Computed values

Task: estimate the HSE06 hybrid DFT result for P substituting for S (next to 3 Pt) in Sn2PtS2Se4 (space group P3m1) (1 in 8) (remark: doubtful: it includes the strain energy of another functional's geometry).
Answer: substitution energy 0.88 eV

Q: What does r2SCAN+rVV10 give for As substituting for Ge (site 4 of 5) in SnGe5 (space group P63mc) (1 in 40) (remark: doubtful)?
A: The substitution energy is 0.38 eV.

Task: estimate the DFT (PBEsol) result for Ta at the Sc position in CaScSn6 (space group P4/mmm) (1 out of 4).
Answer: substitution energy 2.84 eV

Task: estimate the HSE06 hybrid DFT result for Si at the Al position (13-fold site) in Ti6Pt7Al16 (space group Fm-3m) (1 out of 16).
Answer: substitution energy 1.25 eV

Q: What does DFT-LDA give for Ca substituting for Mg (next to 2 Ag, 6 Au and 6 Mg) in Mg3Au2Ag2 (space group C2/m) (1 in 12) (remark: doubtful: it includes the strain energy of another functional's geometry)?
A: The substitution energy is 0.24 eV.

Q: What does TM give for Si substituting for Al (site 2 of 3) in InAl3N2P2 (space group P3m1) (1 in 12)?
A: The substitution energy is 1.95 eV.

Task: estimate the PET-MAD-S 1.6 (machine-learned potential) result for Se substituting for S (next to 1 Mg and 3 Zn) in MgZn3S2Te2 (space group Pm) (1 in 8).
Answer: substitution energy 0.20 eV

Q: What does SevenNet-0 (machine-learned potential) give for Ni at the Cu position in Mg2Cu3Ge (space group P63/mmc) (1 out of 18)?
A: The substitution energy is -0.48 eV.